DFT results

- AgGaMg2S4 [I-42m, no. 121], at the lattice parameters of AgCd2GaS4: DD-r2SCANH calculated energy band gap 3.80 eV
- HfTiPtS6 [P3m1]: HSE calculated energy band gap 0.99 eV
- ErKTe2 [R-3m, no. 166]: HSE (remark: doubtful) calculated energy band gap 2.01 eV
- Cu2I4Mg [I-42m, no. 121]: HSE calculated energy band gap 3.34 eV
- ordered MgMnS1.5Se0.5 [R3m, no. 160]: HSE (remark: not the ground state) calculated energy band gap 2.20 eV
- Al2As3In5P4 [R3m, no. 160]: HSE calculated energy band gap 1.29 eV
- Ba2AuSb [R-3m]: GW (G0W0 from r2SCAN) calculated energy band gap 1.14 eV
- HfSSe [P3m1, no. 156], biaxial ε∥ = +1%, (0001) plane: HSE06+D3(BJ) calculated energy band gap 1.06 eV
- F6Li2Pb [P-31m, no. 162]: r2SCAN+D3(BJ) calculated energy band gap 3.65 eV
- AgGaHg2S4 [I-42m, no. 121], biaxial ε∥ = -1%, (001) plane: r²SCAN calculated energy band gap 0.54 eV
- ordered In0.25Al0.75P0.5Sb0.5 [Cm, no. 8]: r²SCAN calculated energy band gap 1.31 eV
- Cu2TlAlSeS3 [P1]: TASK calculated energy band gap 0.50 eV